An O atom (bonded to 3 In and 1 Zn; 2.72 Å from the defect) at interstitial H (charge -1; as a hydroxyl; nearest metals Zn at 2.4 Å, Zn at 2.5 Å, In at 2.6 Å, In at 2.6 Å and In at 3.1 Å) in amorphous InGaZnO_x (In/Ga/Zn molar ratio 5/1/6) was studied in DFT (r2SCAN) (remark: such values missed their lab check; a learned potential made the glass; it may ionize in a larger cell; metals trap two of the electrons, and in HSE06 such forms are almost never as stable as charge +1; includes a lasting rearrangement of the glass), where its quadrupole coupling C_Q of ¹⁷O equals 2.45 MHz and its field-gradient asymmetry η equals 0.85.
Within DFT (r2SCAN), the As_{Si}–H_{i} complex in quartz (silica) in #154 (minimum-energy configuration at every charge state) (remark: the pair may not be bound; not checked against measurements) is found to have a lowest principal value of the elastic dipole (positive if it expands the crystal) (charge -2, Fermi level at the valence band top) of -5.8 eV, a middle principal value of the elastic dipole (positive if it expands the crystal) (charge -2, Fermi level at the valence band top) of 9.6 eV and a highest principal value of the elastic dipole (positive if it expands the crystal) (charge -2, Fermi level at the valence band top) of 17.3 eV.